Simulation summary

Formula	Space group	Case	Functional	Result
TaW3O8	Cmmm	-	GGA-PBE	calculated band gap 0.00 eV
AlGaNP	Pc	-	PBE+D3	DOS within ~0.4 eV of EF 0.069 states/eV per atom
FeAg	P4/mmm	-	EAM (force field)	bulk elastic modulus 134 GPa
Si2CO6	C2	-1.5% isotropic strain within the (001) plane	GLLB-SC	directionally averaged hole effective mass (harmonic mean) 3.776 mₑ